## Mo2Zn intermetallic, film, in (10-10) orientation,, ~12 Å thick ({211} of the parent cubic lattice), outermost Mo replaced by W
WC results
density of electronic states g(E) within roughly 0.2 eV on either side of the Fermi level: 0.761 states/eV per atom

## SnZnPSb (space group I212121), O atom occupying a P lattice site, 1/8 substitution
optPBE-vdW results
substitution energy E_sub: -0.98 eV

## molybdenum indium gallium oxide (Mo2InGaO8) (space group C2)
PBEsol results
remark: doubtful
mean atomic volume: 11.0 A^3/atom

## Mg3YNi8 intermetallic (space group R3m)
HSE06 results
density of electronic states g(E) within roughly 0.4 eV on either side of the Fermi level: 0.571 states/eV per atom

## InAlAsSb (space group R3m), (11-20) surface, 4.3 Å film
HSE06 results
calculated electronic band gap: 2.13 eV

## Co4Cu intermetallic (space group I4/m)
SevenNet-l3i5 (machine-learned potential) results
remark: without LO-TO splitting
top zone-centre optical mode: 235 cm^-1

## BiAgCs2I5Br (space group I4mm)
MS2 results
remark: doubtful: it includes the strain energy of another functional's geometry
E_form: -1.05 eV/atom

## NbMo8 intermetallic (space group I4/mmm), (110)-oriented surface, 6.7 Å thick
LDA results
work function Φ: 4.63 eV